{"compound": "WMo2S4TeSe", "system": "two-dimensional crystal, biaxial strain ε_∥ = -1.5%", "method": "GFN1-xTB (tight binding)", "energy relative to the unstrained cell [meV/atom]": 4.534, "mean in-plane stress, positive in tension [N/m]": -1.618}
{"compound": "AuCu5I6", "space_group": "P3m1", "system": "+1% (11-20) biaxial strain", "method": "MACE-MPA-0 (machine-learned potential)", "energy relative to the unstrained cell [meV/atom]": 0.995, "mean in-plane stress, positive in tension [GPa]": 0.550}
{"compound": "PtH4", "space_group": "I41md", "system": "+2% (001) biaxial strain", "method": "PBEsol", "energy relative to the unstrained cell [meV/atom]": 1.551, "mean in-plane stress, positive in tension [GPa]": 1.712}
{"compound": "SnGeSi2O8", "space_group": "Pm", "system": "uniaxially strained by +2.4% along [001]", "method": "rigid-ion Morse (force field)", "energy relative to the unstrained cell [meV/atom]": 5.301, "uniaxial stress, positive in tension [GPa]": 7.434}